First-principles data

LiSi2N3 [Cmc21] by derived from r2SCAN and from AFQMC on cohesion (with the RPA's size correction) → cohesive energy per volume by AFQMC 0.580 eV/Å³
BeCN$_{2}$ [Cc, #9] by derived from r2SCAN and from AFQMC on cohesion (with the RPA's size correction) → cohesive energy per volume by AFQMC 0.773 eV/Å³
diboron trioxide (B$_{2}$O$_{3}$) [Pbcn, #60] by derived from r2SCAN and from AFQMC on cohesion (with the RPA's size correction) → cohesive energy per volume by AFQMC 0.885 eV/Å³